| crystal | space group | functional | result |
|---|---|---|---|
| AsBa2In2Sn2 | C2/m, no. 12 | r2SCAN | normalized first moment of the occupied As 4p projected density of states about E_F -2.01 eV |
| LiSbYb | Pnma, no. 62 | r2SCAN | normalized first moment of the occupied Sb 5p projected density of states about E_F -3.00 eV |
| AsLa6P2Te3 | C2/m, no. 12 | r2SCAN+rVV10 | normalized first moment of the occupied As 4p projected density of states about E_F -2.53 eV; n(P 3p) per atom summed over filled states 3.8; normalized first moment of the occupied P 3p projected density of states about E_F -2.64 eV; n(Te 5s) per atom summed over filled states 1.6; normalized first moment of the occupied Te 5s projected density of states about E_F -11.82 eV; n(Te 5p) per atom summed over filled states 4.4 |
| ZnGaCr4S8 | F-43m | r2SCAN | normalized first moment of the occupied Cr 3d projected density of states about E_F -3.54 eV; n(S 3p) per atom summed over filled states 4.7; normalized first moment of the occupied S 3p projected density of states about E_F -4.69 eV |
| Cl6InV2 | P-31m, no. 162 | r2SCAN+U+rVV10 | normalized first moment of the occupied Cl 3p projected density of states about E_F -4.13 eV |
| PtS3Se2Y6 | C2/m, no. 12 | r2SCAN | normalized first moment of the occupied S 3p projected density of states about E_F -5.35 eV |
| RbYbS2 | R-3m | r2SCAN+rVV10 | normalized first moment of the occupied S 3p projected density of states about E_F -1.68 eV |
| AgAu2SiTe4 | I-42m, no. 121 | r2SCAN+rVV10 | normalized first moment of the occupied Te 5s projected density of states about E_F -11.66 eV; n(Te 5p) per atom summed over filled states 4.4; normalized first moment of the occupied Te 5p projected density of states about E_F -3.20 eV |
| Ni3InSnSe2 | R-3m | r2SCAN | normalized first moment of the occupied Sn 5s projected density of states about E_F -7.48 eV; n(Sn 5p) per atom summed over filled states 2.5; normalized first moment of the occupied Sn 5p projected density of states about E_F -3.92 eV; n(Se 4p) per atom summed over filled states 4.4; normalized first moment of the occupied Se 4p projected density of states about E_F -4.56 eV |
| AsTeY2 | P63/mmc, no. 194 | r2SCAN+rVV10 | normalized first moment of the occupied Te 5s projected density of states about E_F -12.28 eV; n(Te 5p) per atom summed over filled states 4.6; normalized first moment of the occupied Te 5p projected density of states about E_F -3.90 eV |
| Cl7Cs3In2 | I4/mmm, no. 139 | r2SCAN+rVV10 | normalized first moment of the occupied Cl 3p projected density of states about E_F -4.33 eV |
| Y6Sb5S | C2/m | r2SCAN+rVV10 | normalized first moment of the occupied S 3p projected density of states about E_F -4.76 eV |
| CrPa8S17 | C2/m | r2SCAN | normalized first moment of the occupied S 3p projected density of states about E_F -4.02 eV |
| CsYbGaS3 | Cmcm | r2SCAN+rVV10 | normalized first moment of the occupied Ga 4s projected density of states about E_F -9.32 eV; n(Ga 4p) per atom summed over filled states 1.7; n(S 3p) per atom summed over filled states 4.7; normalized first moment of the occupied S 3p projected density of states about E_F -4.27 eV |
| Bi2La3S | P-3m1, no. 164 | r2SCAN+rVV10 | normalized first moment of the occupied Bi 6p projected density of states about E_F -2.07 eV; n(S 3p) per atom summed over filled states 4.6; normalized first moment of the occupied S 3p projected density of states about E_F -4.43 eV |
| PtInBi | F-43m | r2SCAN | normalized first moment of the occupied Bi 6s projected density of states about E_F -11.29 eV; n(Bi 6p) per atom summed over filled states 3.0; normalized first moment of the occupied Bi 6p projected density of states about E_F -3.92 eV |
| Ag2BBaS4 | I-42m, no. 121 | r2SCAN | normalized first moment of the occupied S 3p projected density of states about E_F -2.89 eV |
| Ce2RbS6 | Immm, no. 71 | r2SCAN+rVV10 | normalized first moment of the occupied S 3p projected density of states about E_F -3.22 eV |
| Cu2ZnGeTe3S | Cm | r2SCAN+rVV10 | normalized first moment of the occupied S 3p projected density of states about E_F -4.64 eV |
| La6SSb3Se2 | C2/m, no. 12 | r2SCAN+rVV10 | normalized first moment of the occupied Sb 5p projected density of states about E_F -2.32 eV; n(Se 4p) per atom summed over filled states 4.5; normalized first moment of the occupied Se 4p projected density of states about E_F -4.28 eV; n(S 3p) per atom summed over filled states 4.6; normalized first moment of the occupied S 3p projected density of states about E_F -4.48 eV |
| Ag3Br6I2Th | C2/m, no. 12 | r2SCAN+rVV10 | normalized first moment of the occupied I 5p projected density of states about E_F -1.79 eV; n(Br 4p) per atom summed over filled states 5.3; normalized first moment of the occupied Br 4p projected density of states about E_F -2.58 eV |
| Y8C4Bi | C2/m | r2SCAN | normalized first moment of the occupied Bi 6p projected density of states about E_F -2.70 eV |
| Ag2BBaSe4 | I-42m, no. 121 | r2SCAN | normalized first moment of the occupied Se 4p projected density of states about E_F -2.68 eV |
| AmSb | Fm-3m | r2SCAN+rVV10 | normalized first moment of the occupied Sb 5p projected density of states about E_F -1.63 eV |